Calculated properties

When the reaction O-H* + GeCl4 → O-GeCl3* + HCl on methylated amorphous SiO2 (a model of SiOCH), with 2.8 Si-CH3 and 1.4 OH per nm² (1.45 nm² cell, gas at 10 Pa) is calculated with transition-state theory on r2SCAN+rVV10 (remark: this method missed its lab check on sticking probabilities; one patch of a glass that a learned potential made; the slab may have a lower form), the Arrhenius activation energy of the surface reaction starting from the adsorbed state at 250 °C is 0.97 eV, the log10 A (s⁻¹), reaction from the adsorbed state, 250 °C is 11.3, the base-10 logarithm of the unimolecular rate constant from the adsorbed state in s⁻¹ at 250 °C is 2.0, the log10 of the reverse rate constant in s⁻¹ at 250 °C is 3.2 and the log10 of the reactive uptake coefficient at 250 °C is -10.3.
We ran LAK on r2SCAN geometries on an O atom (bonded to 2 Ga and 1 Zn; 3.40 Å from the defect) at an O vacancy holding one H (charge -1; as H on metal; the missing O was bonded to 1 Ga and 3 Zn; nearest metals Zn at 1.4 Å, Zn at 1.4 Å, Zn at 1.6 Å, Zn at 3.4 Å and Zn at 3.4 Å) in amorphous In-Ga-Zn oxide (In:Ga:Zn = 1:3:6) (remark: such values missed their lab check; a learned potential made the glass; metals trap two of the electrons, and in HSE06 such forms are almost never as stable as charge +1) and found that its C_Q (e²qQ/h) of ¹⁷O is 4.78 MHz.
When interstitial Ru (Ru$_\text{i}$) in monoclinic hafnium(IV) oxide (defect charge of 0) is calculated with DFT (r2SCAN), the Hf Bader charge (one atom, 3.1 Å from the defect center) is 2.61 e, the O Bader charge (mean of 2 atoms, 3.2 Å from defect centre) is -1.36 e, the O Bader charge (one atom, 3.3 Å from the defect center) is -1.36 e, the Hf Bader charge (one atom, 3.4 Å from the defect center) is 2.64 e, the O Bader charge (one atom, 4.1 Å from the defect center) is -1.34 e and the Hf Bader charge (one atom, 4.8 Å from the defect center) is 2.64 e.
When gaseous Ta(tBu)F4 (name: (tert-butyl)tetrafluorotantalum) is calculated with B2GP-PLYP-D3(BJ)//ωB97X-D3(BJ) (remark: not checked against measurements), the ionisation energy (vertical) is 10.20 eV, the adiabatic IP is 8.74 eV, the vertical first electron affinity is 0.30 eV, the AEA is 0.92 eV and the vertical photodetachment energy of the anion is 1.80 eV.
We ran optB88-vdW//rev-vdW-DF2 on Mo(NO) on Mo(110) (remark: the same calculation in rev-vdW-DF2 missed its lab check; a ligand is bound by another atom than usual; some starts fell apart, so it may be short-lived) and found that its E$_f$ (vs. Mo(s), NH$_3$(g), H$_2$O(g), H$_2$(g)) is 1.34 eV.
When polar orthorhombic (Pca21) Hf$_{0.5}$Zr$_{0.5}$O$_2$ with Cd on 6.25% of the cation sites and compensating vacancies on 3.12% of the O sites (σ = 0, single SQS configuration, Hf$_{15}$Zr$_{15}$Cd$_2$O$_{62}$) is calculated with DFT (PBEsol) (remark: not checked against measurements), the cell length a is 5.244 Å, the unit-cell edge b is 5.033 Å and the c-axis lattice constant is 5.095 Å.
When a free-standing (110) film of 8 cation layers cut from cubic (Fm-3m) ZrO2 (with 3 H2O taken up on each face per 36 Å² cell) is calculated with one-shot HSE06 on r2SCAN+rVV10 orbitals and geometries (remark: not checked against measurements; the film left that phase as it relaxed, and what it became depends on the search; some molecules are loosely bound and turn easily; sensitive to the arrangement of H; the k-mesh can miss a band edge), the two-surface average ionization energy (IE) is 8.02 eV, the electron affinity referenced to the mean vacuum level of the two surfaces is 2.00 eV and the calculated band-gap energy (counting any surface states) is 6.0 eV.
When the gas-phase electron-impact dissociative ionization SiFI2 + e⁻ → F⁺ + SiI2 + 2e⁻ is calculated with CCSD(T)//ωB97X-D3(BJ) (remark: not checked against measurements), the thermochemical threshold at 0 K is 22.01 eV.
When θ-CuAl2 in I4/mcm (averaged over orientations, single crystal with fully diffuse surfaces) is calculated with RPBE + a Boltzmann size-effect model (remark: not checked against measurements; its bulk resistivity comes from a calculation that missed its lab check), the ρ(295 K) of a square wire, w = h = 5 nm is 20.8 μΩ-cm, the ρ(295 K) of a square wire, w = h = 10 nm is 13.1 μΩ-cm, the ρ(295 K) of a square wire, w = h = 20 nm is 9.25 μΩ-cm and the ρ(295 K) of a square wire, w = h = 50 nm is 6.94 μΩ-cm.
When an O atom (in C2H4O2; bonded to H and C) of reacted acetic acid (inserted into a surface Si-Si bond) on hydrogen-passivated Si(100)-2×1 surface with a single H on every dimer atom (areal coverage of 0.85 per square nanometer) is calculated with r2SCAN ΔSCF on r2SCAN+rVV10 geometries (remark: not checked against measurements; other products may be lower), the O 1s core-electron binding energy shift (ΔCEBE) relative to the O with bonded neighbours H and C in AcOH vapour is -2.53 eV, the initial-state part of the O 1s shift (relative to O bonded to H and C in gaseous AcOH) is -0.37 eV and the final-state (screening) part of the O 1s shift (relative to O bonded to H and C in gaseous AcOH) is -2.16 eV.
We ran transition-state theory on optB88-vdW//r2SCAN+rVV10 on tricarbonyl(trimethylenemethane)ruthenium adsorbed on a full inhibitor layer of butylamine (bound by BuNH2 → C4H10N* + ½ H2; 5.6 per nm²), less one molecule per cell, on TiN (100), bare (1.78 nm² surface unit cell) (remark: not checked against measurements; its electronic state is in doubt; with estimated vibrations) and found that its Arrhenius E$_a$ for molecular desorption at 250 °C is 0.81 eV, its decadic logarithm of the molecular desorption rate constant in s⁻¹ at 150 °C is 7.9, its decadic logarithm of the molecular desorption rate constant in s⁻¹ at 250 °C is 9.7 and its decadic logarithm of the molecular desorption rate constant in s⁻¹ at 350 °C is 11.0.
We ran DFT (r2SCAN) on wurtzite-structure AlN with an overall cation-site B fraction of 25% and the dopants filling adjacent cation layers along c in turn (relaxed lattice, Al$_{36}$B$_{12}$N$_{48}$ simulation cell, single ferroelectric domain) (remark: not checked against measurements) and found that its elastic stiffness constant C$_{11}$ is 357 GPa, its elastic stiffness constant C$_{12}$ is 114 GPa, its elastic stiffness constant C$_{13}$ is 113 GPa, its elastic stiffness constant C$_{33}$ is 416 GPa and its elastic stiffness constant C$_{44}$ is 115 GPa.
When the reaction C=C + HF → C(F)-CH of one molecule with one C=C bond in hydrogen-containing amorphous carbon (36 at.% H, cell formula C$_{96}$H$_{54}$) (at one 1.34 Å bond picked for a low transition state, with the attacked C bonded to 3 C, and the double bond's other C to 1 H and 2 C at angles of 116° and 128° to the bond) is calculated with r2SCAN+rVV10 (remark: barely checked against measurements; the glass is a bond-switching model; probably about 0.2 eV too low, to judge by coupled cluster on molecules), the TS energy (relative to the isolated molecule and bare glass) is 0.49 eV and the transition-state energy above the molecule's lowest state beside the bond is 0.92 eV.
We ran DFT (r2SCAN) on GaN (gallium mononitride) in P6$_3$mc (WZ, (0001)[2$\bar{1}$$\bar{1}$0] shear loading, other σ$_{ij}$ = 0) and found that its d$_{min}$(Ga–N) at peak stress (neighbor pairs of the unstrained lattice) is 1.92 Å and its longest Ga-N distance at maximum stress among pairs that are neighbours in the undeformed lattice is 2.03 Å.
We ran rev-vdW-DF2//r2SCAN+rVV10 on the reaction WF4* → WF3* + F* (further dissociation; following WF6 → WF5* + F* and then WF5* → WF4* + F*; the grafted W is bonded to three Ru of the surface) on bare Ru(0001) surface (surface cell area 1.01 nm²) (remark: not checked against measurements) and found that its barrier height is 1.08 eV and its ΔE‡_rev is 0.17 eV.
When PhSH adsorbed on W(110), with half a layer of O in threefold hollows (2×1) (undissociated, 0.88 molecules/nm²) is calculated with r2SCAN+rVV10, the E$_{def}$(surface) is 0.18 eV, the adsorbate deformation energy is 0.03 eV, the adsorbate-surface interaction energy E$_{int}$ at the adsorbed geometry is -1.54 eV and the dispersion component of the adsorption energy from the nonlocal correlation functional is -0.62 eV.